We ran r2SCAN+rVV10 on C4H4CoN2O10V4 in P21/m and found that its on-site magnetic moment m_Co is 2.48 Bohr magnetons.
When Ca2Ni3Pt in R-3m is calculated with r²SCAN, the on-site magnetic moment m_Ni is 0.29 Bohr magnetons and the on-site magnetic moment m_Pt is 0.06 Bohr magnetons.
When cubic Mn₂TaTi in Fm3̄m, No. 225 is calculated with r²SCAN, the on-site magnetic moment m_Ti is -0.36 Bohr magnetons, the on-site magnetic moment m_Ta is -0.22 Bohr magnetons and the on-site magnetic moment m_Mn is 0.72 Bohr magnetons.
When monoclinic PtZn₂K₃O₆ in C2/m, No. 12 is calculated with r²SCAN, the on-site magnetic moment m_Pt is 0.27 Bohr magnetons.
When CrRuIr2 in P4/mmm is calculated with r²SCAN, the on-site magnetic moment m_Cr is 2.36 Bohr magnetons, the on-site magnetic moment m_Ru is -0.83 Bohr magnetons and the on-site magnetic moment m_Ir is -0.34 Bohr magnetons.
When orthorhombic Rh₃MnNb₂ in Cmmm, No. 65 is calculated with r²SCAN, the on-site magnetic moment m_Nb is -0.49 Bohr magnetons and the on-site magnetic moment m_Mn is 3.54 Bohr magnetons.
When rhombohedral Rh₂Co₂Fe₃ in R3̄m, No. 166 is calculated with r²SCAN, the on-site magnetic moment m_Co is 2.09 Bohr magnetons and the on-site magnetic moment m_Rh is 1.03 Bohr magnetons.
We ran r²SCAN on tetragonal CuPd₂Fe in I4/mmm, No. 139 and found that its on-site magnetic moment m_Fe is 3.45 Bohr magnetons, its on-site magnetic moment m_Pd is 0.29 Bohr magnetons and its on-site magnetic moment m_Cu is 0.04 Bohr magnetons.
We ran r²SCAN on monoclinic PaNa₃F₇ in Cm, No. 8 and found that its on-site magnetic moment m_Pa is 0.77 Bohr magnetons.
When triclinic MnBi₂YO₆ in P1, No. 1 is calculated with r2SCAN+U, the on-site magnetic moment m_Mn is 3.34 Bohr magnetons.
We ran r²SCAN on Eu2PdAuIn4 in Amm2 and found that its on-site magnetic moment m_Pd is -0.03 Bohr magnetons.
When rhombohedral SnInPd₄Mn₂ in R3̄m, No. 166 is calculated with r²SCAN, the on-site magnetic moment m_Mn is 4.21 Bohr magnetons and the on-site magnetic moment m_Sn is -0.04 Bohr magnetons.
When monoclinic In₂IrSr₆ in P2₁/c, No. 14 is calculated with r²SCAN, the on-site magnetic moment m_Ir is 0.11 Bohr magnetons and the on-site magnetic moment m_In is 0.27 Bohr magnetons.
We ran r²SCAN on K4CaPu3O8 in R-3m and found that its on-site magnetic moment m_Pu is 4.14 Bohr magnetons.
We ran r²SCAN on tetragonal Ni₉Cr₂V in P4/mmm, No. 123 and found that its on-site magnetic moment m_V is 0.17 Bohr magnetons and its on-site magnetic moment m_Cr is 2.70 Bohr magnetons.
We ran r2SCAN+U on trigonal MoVKF₆ in P312, No. 149 and found that its on-site magnetic moment m_V is 2.28 Bohr magnetons and its on-site magnetic moment m_Mo is -1.76 Bohr magnetons.